CuIn₃P₂Te₂ [P-4m2, tetragonal]
functional: derived from HSE06, and from the study of doping limits (r²SCAN, against HSE06's band edges)
energy span from the hole-doping limit to the electron-doping limit: 0.72 eV

Ca₂AgTaO₆ [P2₁/m, monoclinic]
functional: derived from HSE06, and from the study of doping limits (r²SCAN, against HSE06's band edges)
energy span from the hole-doping limit to the electron-doping limit: 1.10 eV